Computed values

1. Nb<sub>2</sub>V<sub>3</sub>Zn in Amm2, No. 38: hybrid DFT (HSE06) E<sub>form</sub> 0.02 eV per atom
2. EuMnCoP2 in I-4m2: PET-OMat-S (machine-learned potential) E<sub>form</sub> -0.94 eV per atom
3. GaAlAsBi in R3m, No. 160: hybrid DFT (HSE06) (remark: doubtful: it includes the strain energy of another functional's geometry) E<sub>form</sub> -0.22 eV per atom
4. LiRhSe<sub>2</sub> in R-3m, No. 166: DFT (LDA) E<sub>form</sub> -0.70 eV per atom
5. Ti<sub>2</sub>CN<sub>4</sub> in P-3m1, No. 164: RPA@r2SCAN E<sub>form</sub> -0.79 eV per atom
6. Fe<sub>2</sub>InB<sub>2</sub> in Cmmm, No. 65: DFT (r2SCAN) (remark: not the ground state) E<sub>form</sub> 0.00 eV per atom
7. Ta5NbS4 in Cmmm: r2SCAN+D3(BJ) E<sub>form</sub> -0.81 eV per atom
8. K<sub>2</sub>Y<sub>2</sub>Se<sub>3</sub>S in Cm, No. 8: vdW-DF2 E<sub>form</sub> -2.02 eV per atom
9. SrRh<sub>2</sub>Sn<sub>2</sub> in I4/mmm, No. 139: PET-OMAD-S (machine-learned potential) E<sub>form</sub> -0.61 eV per atom
10. AgMgZnGaS4 in I-4: vdW-DF3-opt2 E<sub>form</sub> -0.91 eV per atom
11. CsAu2Cl2I in P21/m: r2SCAN+SOC E<sub>form</sub> -0.82 eV per atom
12. NbMoCN in R3m, No. 160: DFT (r2SCAN) E<sub>form</sub> -0.54 eV per atom
13. Ba4Au2CuAgAs4 in Imm2: optB86b-vdW (remark: doubtful: it includes the strain energy of another functional's geometry) E<sub>form</sub> -0.89 eV per atom
14. RuIr in P4/mmm, No. 123: PET-OMAD-S (machine-learned potential) E<sub>form</sub> 0.00 eV per atom
15. BaRuIrGe<sub>2</sub> in I-4m2, No. 119: DFT (r2SCAN) E<sub>form</sub> -0.63 eV per atom
16. SrZn<sub>2</sub>MgGa in I4mm, No. 107: DFT (r2SCAN) E<sub>form</sub> -0.22 eV per atom
17. OsSb4 in C2221: PET-OMat-S (machine-learned potential) E<sub>form</sub> 0.05 eV per atom
18. BaPbSe2 in P4/mmm: DFT (LDA) E<sub>form</sub> -1.26 eV per atom
19. PbSiO4 in Cmmm: RPA@r2SCAN E<sub>form</sub> -1.71 eV per atom
20. CoPt3 in R-3m: DFT (r2SCAN) E<sub>form</sub> -0.09 eV per atom
21. V<sub>4</sub>AuCuC<sub>2</sub> in P-6m2, No. 187: WC E<sub>form</sub> -0.34 eV per atom
22. Cs2Rb2BeAsP in R3m: WC E<sub>form</sub> -0.38 eV per atom
23. MgCuIn in F-43m, No. 216: PET-OMat-S (machine-learned potential) E<sub>form</sub> -0.07 eV per atom
24. CdMg<sub>4</sub>S<sub>2</sub>Se<sub>3</sub> in R3m, No. 160: r2SCAN+D3(BJ)-ATM (remark: doubtful: it includes the strain energy of another functional's geometry) E<sub>form</sub> -1.39 eV per atom
25. IrAl<sub>3</sub> in Pm-3n, No. 223: DFT (r2SCAN) E<sub>form</sub> -0.67 eV per atom
26. ZrTiLiIn in P4mm, No. 99: DFT (LDA) (remark: doubtful: it includes the strain energy of another functional's geometry) E<sub>form</sub> 0.02 eV per atom
27. ZnAlInO<sub>4</sub> in Imma, No. 74: vdW-DF E<sub>form</sub> -2.13 eV per atom
28. Ga<sub>4</sub>PN<sub>2</sub>Sb in R3m, No. 160: r2SCAN-L (remark: doubtful: it includes the strain energy of another functional's geometry) E<sub>form</sub> -0.15 eV per atom
29. C<sub>7</sub>Si in R3m, No. 160: DFT (LDA) E<sub>form</sub> 0.34 eV per atom
30. TlAlPAs in Cc, No. 9: DFT (r2SCAN) E<sub>form</sub> -0.29 eV per atom
31. HfPt<sub>2</sub>SSe<sub>5</sub> in P3m1, No. 156: MS0 (remark: doubtful: it includes the strain energy of another functional's geometry) E<sub>form</sub> -0.71 eV per atom
32. MgCd<sub>2</sub>BeSe<sub>4</sub> in Pm, No. 6: DFT (r2SCAN) E<sub>form</sub> -0.92 eV per atom